Calculations on the initially bare InP(110) surface at HCl coverage of 0.7 nm⁻² (in-plane supercell area: 1.47 nm2) with r2SCAN+rVV10 (remark: this method missed its lab check on level shifts) yield an energy of the highest occupied electronic state in the slab's upper half, with the vacuum level at zero of -5.71 eV and a conduction band edge of the slab's upper half on the absolute (vacuum) scale of -4.24 eV.
With HSE06//r2SCAN+rVV10, we obtain for hydroxylated rutile SnO2(110), with 4.7 terminal OH and 4.7 bridging OH per nm², after replacing 7.0 OH per nm² by Cl (in-plane supercell area: 1.29 nm2) (remark: sensitive to the slab's thickness) an energy of the highest occupied electronic state in the slab's upper half, with the vacuum level at zero of -7.66 eV and a conduction band edge of the slab's upper half on the absolute (vacuum) scale of -6.04 eV.
Calculations on the (111) surface of cubic bixbyite Y2O3, initially clean, following adsorption of 4.6 HF nm⁻² (in-plane supercell area: 1.94 nm2) with HSE06//r2SCAN+rVV10 (remark: a rebuilt layer, which a real surface needn't reach) yield an energy of the highest occupied electronic state in the slab's upper half, with the vacuum level at zero of -5.75 eV and a conduction band edge of the slab's upper half on the absolute (vacuum) scale of -0.95 eV.
Calculations on the hydroxylated monoclinic HfO2(001) surface bearing 7.6 bridging OH/nm², after 7.6 OH/nm² were substituted by Cl (in-plane supercell area: 1.05 nm2) with HSE06//r2SCAN+rVV10 yield an energy of the highest occupied electronic state in the slab's upper half, with the vacuum level at zero of -8.32 eV and a conduction band edge of the slab's upper half on the absolute (vacuum) scale of -2.98 eV.